Formula & Symmetry & System & Functional & Result \\
\hline
WSbBi & I4/mmm & +1.6% uniaxial strain along [001] & vdW-DF-C09 & density of states within about 0.2 eV of the Fermi energy 0.438 states/eV per atom \\
Hf₅RhIr₄ intermetallic & P4/mmm & cell parameters taken from Hf₅RhCo₄ & r2SCAN-L & density of states within about 0.2 eV of the Fermi energy 0.998 states/eV per atom \\
lanthanum iridium gallium germanide (La₂Ir₄GaGe₃) & P-4m2 & - & vdW-DF-C09 & density of states within about 0.2 eV of the Fermi energy 0.617 states/eV per atom \\
cubic BaFeO3 & Pm-3m & -1.2% uniaxial strain along [001] & r2SCAN+SOC & density of states within about 0.2 eV of the Fermi energy 0.139 states/eV per atom; largest on-site spin moment 3.445 μ_B; maximum magnitude of the site-projected orbital moment 0.015 μ_B \\
Hf₂RhHg₃ intermetallic & P4mm & - & optB86b-vdW & density of states within about 0.2 eV of the Fermi energy 0.562 states/eV per atom \\
Fe₃In intermetallic & P6₃/mmc & - & DFT-PBEsol & density of states within about 0.2 eV of the Fermi energy 0.605 states/eV per atom; electron spin polarization in an energy window around EF -38.22 %; largest on-site spin moment 2.248 μ_B \\
Ni₃Pt intermetallic & P6₃/mmc & - & DFT-PBEsol & density of states within about 0.2 eV of the Fermi energy 1.794 states/eV per atom; electron spin polarization in an energy window around EF -75.08 %; largest on-site spin moment 0.686 μ_B; orbital magnetic moment μL of the most magnetic species 0.020 μ_B \\
copper sulfide (CuS) & C2/m & - & DFT-HSE06 & density of states within about 0.2 eV of the Fermi energy 0.243 states/eV per atom; average electron speed at the Fermi level 6.093 10⁵ m/s \\